Computed values

- In2GaYN4 in Pm: MACE-MPA-0 (machine-learned potential) formation energy -0.43 eV per atom
- C15 SrPd₂: GGA-PBEsol formation energy -0.62 eV per atom
- HfZr₃O₈ in I4̄2m, no. 121: r²SCAN (remark: doubtful: it includes the strain energy of another functional's geometry) formation energy -3.80 eV per atom
- Ru₂Si₅ in P4/mmm, no. 123: MACE-MPA-0 (machine-learned potential) formation energy -0.27 eV per atom